{"compound": "Cs2GeI4", "space_group": "No. 139", "method": "r2SCAN meta-GGA", "formation enthalpy [eV/atom]": -1.31}